Rb2Zn13Se14 (P-4m2) by r2SCAN+rVV10 -> volume 23.4 Å³ per atom
rhombohedral Ca$_{3}$Cd$_{2}$As$_{2}$Se$_{2}$ (R$\bar{3}$m, #166) by r2SCAN -> volume 25.2 Å³ per atom
K2TaNbO6 (Cm) by HSE06 -> volume 12.8 Å³ per atom
tetragonal CdGaAlSiP$_{4}$ (I$\bar{4}$, #82) by r2SCAN -> volume 20.8 Å³ per atom